With SOGGA, we obtain for tetragonal Sc5P4O (space group I4) a D(E) averaged from about 0.4 eV below to about 0.4 eV above E_F of 0.213 states/eV per atom.

Calculations on a neutral nitrogen vacancy defect (VN) (next to 3 Nb and 3 Ti) in hexagonal Ti2Nb3CN4 (space group P-6m2) (simulation box of 40 atoms) with DFT (PBEsol) yield a D(E) averaged from about 0.4 eV below to about 0.4 eV above E_F of 0.465 states/eV per atom.

With DFT (r2SCAN), we obtain for orthorhombic Sr5Pd2Sn (space group Fmmm) a D(E) averaged from about 0.4 eV below to about 0.4 eV above E_F of 0.563 states/eV per atom.

Calculations on a neutral niobium vacancy defect (VNb) (site 3 of 3) in rhombohedral TaNb5C3 (space group R3) (simulation box of 36 atoms) with mTASK yield a D(E) averaged from about 0.4 eV below to about 0.4 eV above E_F of 0.428 states/eV per atom.

With DFT (r2SCAN), we obtain for CoAl2 (space group P4/mmm) a D(E) averaged from about 0.4 eV below to about 0.4 eV above E_F of 0.395 states/eV per atom.

Calculations on a neutral Au vacancy in TiPtAuCu (space group I-4m2) (32-atom cell) with DFT-LDA yield a D(E) averaged from about 0.4 eV below to about 0.4 eV above E_F of 0.696 states/eV per atom.

Calculations on a palladium-for-ruthenium substitution (PdRu) in hexagonal Ru2B3 (space group P63/mmc) (6.25% Pd substitution) with HISS yield a D(E) averaged from about 0.4 eV below to about 0.4 eV above E_F of 0.127 states/eV per atom.

Calculations on a neutral gallium vacancy defect (VGa) in monoclinic MgZnGa (space group C2/m) (simulation box of 24 atoms) with DFT (PBEsol) (remark: doubtful: a label or description may not fit the structure that was computed) yield a D(E) averaged from about 0.4 eV below to about 0.4 eV above E_F of 0.315 states/eV per atom.